First-principles data

DFT (PBEsol) gives a (101) slab of YB2C2 [P4/mbm, no. 127] (10.2 Å thin film) an average DOS within approximately ±0.2 eV of the Fermi level of 0.211 states/eV per atom. r2SCAN meta-GGA gives a (110) slab of rock-salt scandium monosulfide [Fm-3m, no. 225] (10.9 Å thin film) an average DOS within approximately ±0.2 eV of the Fermi level of 0.446 states/eV per atom. DFT (PBE) predicts that the (11-20) surface of AlB2-type ScB2 [P6/mmm] (6.3 Å film) (remark: doubtful) has an average DOS within approximately ±0.2 eV of the Fermi level of 0.587 states/eV per atom. DFT (PBEsol) predicts that a (110) film of TiNiGe2 (about 10 Å thick (on the ordered crystal's own axes), with Pt for the outermost Ni) has an average DOS within approximately ±0.2 eV of the Fermi level of 0.643 states/eV per atom. DFT (PBE) gives a (11-20) slab of Co2GaAl2 [P3m1, no. 156] (8.0 Å thin film) an average DOS within approximately ±0.2 eV of the Fermi level of 0.856 states/eV per atom. r2SCAN meta-GGA predicts that the (11-20) surface of HfTa [R-3m] (10.6 Å film) has an average DOS within approximately ±0.2 eV of the Fermi level of 1.224 states/eV per atom. r2SCAN+rVV10 gives a (111) slab of CuAl3 [Pm-3m, no. 221] (6.7 Å thin film) (remark: doubtful) an average DOS within approximately ±0.2 eV of the Fermi level of 0.374 states/eV per atom. DFT (PBE) gives TaW2Mo2 [I4/mmm, no. 139] an average DOS within approximately ±0.2 eV of the Fermi level of 0.375 states/eV per atom. optB86b-vdW gives a (100) slab of Lu2Pd2In [P4/mbm, no. 127] (3.8 Å thin film) (remark: doubtful) an average DOS within approximately ±0.2 eV of the Fermi level of 0.819 states/eV per atom. rev-vdW-DF2 predicts that a (11-20) slab of AlB2-type lutetium diboride [P6/mmm, no. 191] (9.6 Å thin film) (remark: doubtful) has an average DOS within approximately ±0.2 eV of the Fermi level of 0.422 states/eV per atom. DFT (PBE) predicts that a (001) slab of MnP-type chromium phosphide (8.9 Å thin film) (remark: doubtful) has an average DOS within approximately ±0.2 eV of the Fermi level of 0.749 states/eV per atom, a spin polarization near the Fermi level of -6.07 % and a max. atomic spin moment ms of 1.616 μ_B. DFT (PBEsol) predicts that a (110) slab of PtNiAl2 [P4/mmm, no. 123] (10.5 Å thin film) has an average DOS within approximately ±0.2 eV of the Fermi level of 0.408 states/eV per atom. r2SCAN meta-GGA gives a (10-11) slab of ZrCo6Ge6 [P6/mmm, no. 191] (7.6 Å thin film) an average DOS within approximately ±0.2 eV of the Fermi level of 0.702 states/eV per atom. DFT-LDA predicts that a (110) slab of molybdenum (Mo) [Im-3m, no. 229] (17.6 Å thin film) has an average DOS within approximately ±0.2 eV of the Fermi level of 0.765 states/eV per atom. DFT (PBE) gives a (001) slab of rutile-type ruthenium dioxide (7.7 Å thin film) an average DOS within approximately ±0.2 eV of the Fermi level of 0.516 states/eV per atom. DFT (PBEsol) gives Co2HfSi2 [I4/mmm] an average DOS within approximately ±0.2 eV of the Fermi level of 0.489 states/eV per atom. DFT (PBEsol) predicts that D0a TaNi3 has an average DOS within approximately ±0.2 eV of the Fermi level of 0.635 states/eV per atom. DFT (PBEsol) gives hcp Ni [P63/mmc] an average DOS within approximately ±0.2 eV of the Fermi level of 1.965 states/eV per atom, a spin polarization near the Fermi level of -83.29 % and a max. atomic spin moment ms of 0.671 μ_B. As measured, Ni (fcc, Fm-3m) has an ordered moment of 0.6 μB (for Ni, 0 K, neutron diffraction). rVV10 predicts that an atomically thin sheet of NbW2S6 [Cm, no. 8] (thickness 1 layer) has an average DOS within approximately ±0.2 eV of the Fermi level of 0.353 states/eV per atom. DFT (PBEsol) gives a (0001) slab of hexagonal close-packed zinc (21.6 Å thin film) an average DOS within approximately ±0.2 eV of the Fermi level of 0.181 states/eV per atom. DFT (PBEsol) gives a (100)-oriented film of ordered Hf0.5Zr0.5Si (~11 Å thick, indexed on the ordered crystal's axes, outermost Zr replaced by Sc) an average DOS within approximately ±0.2 eV of the Fermi level of 0.468 states/eV per atom. DFT (PBEsol) gives titanium aluminide (TiAl) [P-6m2, no. 187] an average DOS within approximately ±0.2 eV of the Fermi level of 1.245 states/eV per atom and an avg. Fermi velocity vF of 2.949 10⁵ m/s. DFT (PBE) gives a (111) slab of L12 Ni3Pd [Pm-3m, no. 221] (6.3 Å thin film) an average DOS within approximately ±0.2 eV of the Fermi level of 1.973 states/eV per atom, a spin polarization near the Fermi level of -78.07 % and a max. atomic spin moment ms of 0.843 μ_B. DFT (PBEsol) gives a (11-20) slab of Ti2CN [R-3m, no. 166] (7.5 Å thin film) an average DOS within approximately ±0.2 eV of the Fermi level of 0.337 states/eV per atom. DFT (PBE) gives a (001) slab of W2Mo [Fmmm, no. 69] (13.5 Å thin film) an average DOS within approximately ±0.2 eV of the Fermi level of 0.637 states/eV per atom. PBE+D4 predicts that a (001) slab of LiAg [I4_1/amd, no. 141] (4.5 Å thin film) (remark: doubtful) has an average DOS within approximately ±0.2 eV of the Fermi level of 0.352 states/eV per atom. DFT-LDA predicts that a (110) slab of MnNiAl2 [P4/mmm, no. 123] (5.9 Å thin film) has an average DOS within approximately ±0.2 eV of the Fermi level of 0.839 states/eV per atom, a spin polarization near the Fermi level of -20.25 % and a max. atomic spin moment ms of 2.786 μ_B. DFT (PBE) predicts that Pt2Cu3 [R-3m] has an average DOS within approximately ±0.2 eV of the Fermi level of 0.450 states/eV per atom. DFT (PBE) gives FeCoNi [Imm2, no. 44] an average DOS within approximately ±0.2 eV of the Fermi level of 1.133 states/eV per atom, an avg. Fermi velocity vF of 2.449 10⁵ m/s, a spin polarization near the Fermi level of -72.41 % and a max. atomic spin moment ms of 2.582 μ_B. RPBE predicts that the (110) surface of In [Im-3m] (10.8 Å film) (remark: doubtful) has an average DOS within approximately ±0.2 eV of the Fermi level of 0.487 states/eV per atom. DFT (PBEsol) predicts that a (010) slab of ordered Zr0.5Ti0.5Ge [Amm2, no. 38] (5.8 Å thin film) has an average DOS within approximately ±0.2 eV of the Fermi level of 0.899 states/eV per atom. DFT-LDA gives a (11-20) slab of V2CO [R-3m, no. 166] (5.8 Å thin film) an average DOS within approximately ±0.2 eV of the Fermi level of 0.714 states/eV per atom.